Simulation summary

When Sc6SbSe5 in #12 is calculated with HSE12s, the density of states within about 0.4 eV of the Fermi level is 0.459 states/eV per atom.